Simulation summary

At the r²SCAN level, an Au_Zn center in zinc oxide (in the q = -1 charge state) (remark: such values missed their lab check, which had only other elements) shows an initial-state Zn 2p binding-energy shift from the perfect crystal (one atom 2.7 Å from the defect's centre) of -0.26 eV, an initial-state Zn 2p binding-energy shift from the perfect crystal (mean over 3 atoms 2.8 Å from the defect's centre) of -0.26 eV, an initial-state Zn 2p binding-energy shift from the perfect crystal (mean over 3 atoms 3.4 Å from the defect's centre) of -0.53 eV, an initial-state Zn 2p binding-energy shift from the perfect crystal (mean over 2 atoms 3.5 Å from the defect's centre) of -0.39 eV, an initial-state Zn 2p binding-energy shift from the perfect crystal (mean over 2 atoms 3.8 Å from the defect's centre) of -0.56 eV and an initial-state Zn 2p binding-energy shift from the perfect crystal (one atom 3.9 Å from the defect's centre) of -0.59 eV.

According to r²SCAN, a Hf_In-Fᵢ pair in IGZO [P2/m] (Ga/Zn row ordering, q = 0, In site with 6 In–O bonds of 2.17–2.23 Å) (remark: such values missed their lab check, which had only other elements) has an initial-state Zn 2p binding-energy shift from the perfect crystal (mean over 2 atoms 2.5 Å from the defect's centre) of -0.08 eV, an initial-state In 3d binding-energy shift from the perfect crystal (one atom 2.7 Å from the defect's centre) of 0.17 eV, an initial-state Ga 2p binding-energy shift from the perfect crystal (one atom 3.4 Å from the defect's centre) of 0.00 eV, an initial-state Ga 2p binding-energy shift from the perfect crystal (one atom 4.7 Å from the defect's centre) of 0.31 eV and an initial-state In 3d binding-energy shift from the perfect crystal (one atom 5.0 Å from the defect's centre) of -0.27 eV.